{"formula": "a-HfO2 with 6.7 OH groups per nm² after chemisorption of Ru(DMBD)(CO)3 as Ru(DMBD)(CO)2* with loss of CO", "case": "reaction Ru(dmbd)(CO)2* + H2 → Ru(dmbd)(CO)(H2)* + CO, 1.19 nm² cell, gas at 10 Pa", "xc": "transition-state theory on r2SCAN+rVV10", "remark": "not checked against measurements; one patch of a glass that a learned potential made; the ligand could probably leave far faster unaided; the precursor's own reaction is doubtful; with estimated vibrations", "log10 of the site-normalized net reaction rate in s⁻¹ at 150 °C, with competing channels neglected": -17.2, "log10 of the site-normalized net reaction rate in s⁻¹ at 250 °C, with competing channels neglected": -13.1, "log10 of the site-normalized net reaction rate in s⁻¹ at 350 °C, with competing channels neglected": -10.3, "log10 of the site-normalized net reaction rate in s⁻¹ at 450 °C, with competing channels neglected": -8.2}
{"formula": "non-crystalline SiO2 with 4.1 surface OH groups per square nanometer", "case": "reaction C8H11O2Si* + H2O → C8H12O3Si + H* at a full inhibitor layer of trimethoxy(phenyl)silane (bound by SiPh(OMe)3 + H* → SiC8H11O2* + CH4O; 2.1 per nm²), 1.45 nm² cell, gas at 10 Pa", "xc": "transition-state theory on HSE06-D3(BJ)//r2SCAN+rVV10", "remark": "r2SCAN+rVV10 missed its lab check on layers' densities and losses; a higher saddle may lie on the way; one patch of a glass that a learned potential made; the slab has a lower form", "log10 of the site-normalized net reaction rate in s⁻¹ at 150 °C, with competing channels neglected": -12.4, "log10 of the site-normalized net reaction rate in s⁻¹ at 250 °C, with competing channels neglected": -10.0, "log10 of the site-normalized net reaction rate in s⁻¹ at 350 °C, with competing channels neglected": -8.4, "log10 of the site-normalized net reaction rate in s⁻¹ at 450 °C, with competing channels neglected": -7.2}
{"formula": "bare Ru(0001)", "case": "reaction CoCp2 → C10H9Co* + H* (by C-H scission; CoCp2 = bis(cyclopentadienyl)cobalt) at a full inhibitor layer of acetic acid (bound by AcOH → C2H3O2* + ½ H2; 7.6 per nm²), 1.57 nm² cell, gas at 10 Pa", "xc": "transition-state theory on rev-vdW-DF2//r2SCAN+rVV10", "remark": "not checked against measurements; from a constrained structure, not a true saddle; the inhibitors move aside, over an unknown barrier; with estimated vibrations", "common logarithm of the forward reaction rate coefficient (per second, from the adsorbed state) at 250 °C": -40.8}
{"formula": "TiN(100) (clean surface)", "case": "reaction NiCp2 → Ni(C5H5)* + C5H5* (NiCp2 = bis(cyclopentadienyl)nickel) at a full inhibitor layer of aniline (bound by aniline → C6H6N* + ½ H2; 4.5 per nm²), less one molecule per cell,, 1.78 nm² cell, gas at 10 Pa", "xc": "transition-state theory on r2SCAN+rVV10", "remark": "not checked against measurements; from a constrained structure, not a true saddle; the final products' energy is unknown; with estimated vibrations", "log10 of the site-normalized net reaction rate in s⁻¹ at 150 °C, with competing channels neglected": -36.8, "log10 of the site-normalized net reaction rate in s⁻¹ at 250 °C, with competing channels neglected": -29.7, "log10 of the site-normalized net reaction rate in s⁻¹ at 350 °C, with competing channels neglected": -24.9}